With r²SCAN+rVV10, we obtain for C-substituted o-Hf0.5Zr0.5O2 (Pca2₁, polar) with C on 1.56% of anion sites and compensating vacancies on 1.56% of O sites (no applied stress, one SQS realization with cell contents Hf16Zr16CO62) (remark: not checked against measurements) a theoretical band gap (counting any defect levels) of 2.89 eV.
Calculations on a Ni interstitial in diamond (carbon) (charge state +1, 1 unpaired electron, free-carrier scattering neglected, defect concentration 1 × 10²⁰ cm⁻³) with r²SCAN + T-matrix and Boltzmann transport (remark: this method missed its lab check on dopants that give free carriers; leaves out scattering by the defect's spin or reorientation; rough, as its electronic state depends on the k-points; rough, as an atom is too loosely held to be harmonic) yield a mean inverse phonon lifetime at 4 THz from defect-induced force-constant changes alone of 41 ns⁻¹, a mean inverse phonon lifetime at 6 THz from defect-induced force-constant changes alone of 330 ns⁻¹, a mean inverse phonon lifetime at 8 THz from defect-induced force-constant changes alone of 280 ns⁻¹, a mean inverse phonon lifetime at 12 THz from defect-induced force-constant changes alone of 250 ns⁻¹, a mean inverse phonon lifetime at 16 THz from defect-induced force-constant changes alone of 200 ns⁻¹ and a mean inverse phonon lifetime at 24 THz from defect-induced force-constant changes alone of 200 ns⁻¹.
Calculations on polar orthorhombic (Pca21) HfO2 with Y on 6.25% of the cation sites and V on 6.25% of the cation sites (stress-free, one quasi-random Hf28Y2V2O64 cell, lowest unconstrained path found for polarization reversal in 32 formula units) with HSE06 on r²SCAN+rVV10 geometries (remark: the saddle is unconfirmed) yield a theoretical band gap (at the transition state) of 3.56 eV.
With r²SCAN with a full core hole, we obtain for an O atom (neighbours Ga at 1.90 Å (which has 4 O), In at 2.15 Å (5 O), In at 2.17 Å (5 O)) in In-Ga-Zn oxide (amorphous, 10:1:1 metal atomic ratio) (non-defective cell, melt-quench realization 7, spectrum broadened by 1 eV, photon energies calibrated using the experimental ZnO peak) (remark: not checked against measurements; a learned potential made the glass) an O K-edge absorption cross section at the 1st of 3 peaks of 0.98 Mb, an O K-edge XANES peak height (absolute cross section, 2nd of 3 peaks) of 0.89 Mb and an O K-edge absorption cross section at the 3rd of 3 peaks of 0.40 Mb.
Calculations on the reaction AlCl4* → AlCl3* + Cl* on Al/Cu-terminated θ-CuAl2(101) with optB88-vdW//rev-vdW-DF2 (remark: this method puts whole depositions too far uphill) yield a ΔE_rxn (species adsorbed separately) of -0.50 eV.
With GGA-PBEsol, we obtain for the band of the antisymmetric deformation of CH3 bonded to Si (6 modes per cell) at the reacting site before the step O-SiMe3* + SiH2(NEt2)2 → O-SiH2(NEt2)* + SiMe3(NEt2) (earlier: SiMe3(NMe2) binds at O-H and loses NMe2 as HNMe2) on α-cristobalite SiO2(101) with 4.9 single silanols per nm² (1.6 nm² cell) (remark: not checked against measurements; rough, from few k-points) an IIR per cell (in-plane, x + y) of 6.0 km/mol.
Calculations on a P interstitial in silicon carbodiimide nitride (space group Aea2, orthorhombic) with r²SCAN with HSE06 band edges (remark: a lower state may be missing; the host's gap may be too narrow) yield a donor level (+/0) above Ev of 2.16 eV, a donor ionization energy (+/0) of 3.61 eV, an acceptor ionization energy (0/-) of 2.79 eV and an acceptor level (0/-) below Ec of 2.98 eV.
Calculations on hydrogen trapped by the cobalt vacancy in cobalt disilicide (space group Fm-3m, cubic) (nearest neighbors of H: 2 Si) with r2SCAN meta-GGA yield a shortest hydrogen-silicon distance of 1.70 Å and a d(H–V_Co) with the vacancy at the nearest ideal Co site of 0.91 Å.
With PBEsol on HSE06 geometries, we obtain for a N–F defect pair (N_O–F_O) in o-hafnium oxide (space group Pca21, orthorhombic) (charge -1, spin 1/2, on the O site with 3 Hf at a mean 2.10 Å and the O site with 4 Hf at a mean 2.18 Å, about C1 symmetry, nucleus: Hf with 6 O at 2.07 to 2.42 Å and 1 F at 2.15 Å, with the most spin) (remark: hardly checked against measurements for such a metal; this charge is never the stable one; the electron may be partly the host's own; the orbital term is left out, and may be large; the isotropic part lacks core polarization) an A_iso(¹⁷⁷Hf) of 3.88 MHz and a ¹⁷⁷Hf dipolar HFC A_dip (A∥ = A_iso + 2A_dip) of 6.67 MHz.
With r²SCAN+rVV10, we obtain for AlEt3 adsorbed on bare Al(111) (coverage 0.91 per nm², intact) an adsorbate-induced work-function shift, Δφ of -0.03 eV.
With GGA-PBEsol, we obtain for the band of the bend of SiH bonded to two Ge and Si (the lower in wavenumber of 2 such; one mode per cell) at the reacting site before the step H* + H* → H2(g) (at neighbouring atoms of two dimers in one row (Si-H and Si-H)) on otherwise clean Si0.25Ge0.75(001)-2×1 (cell area 2.5 nm²) a harmonic vibrational frequency of 534 1/cm.
With r2SCAN meta-GGA, we obtain for an extra Ir atom in amorphous MgAl2O4 (charge 0, mean over cells' lowest sites) (remark: this method missed its lab check; a learned potential made the glass) a distance from Ir to its nearest neighbor of 2.03 Å.